First-principles data

AlGeTe3 (P-31m)
functional: r²SCAN+rVV10
rms vibrational amplitude of aluminum along a single axis at T = 0 K: 0.059 Å
rms vibrational amplitude of germanium along a single axis at T = 0 K: 0.043 Å
rms vibrational amplitude of tellurium along a single axis at T = 0 K: 0.041 Å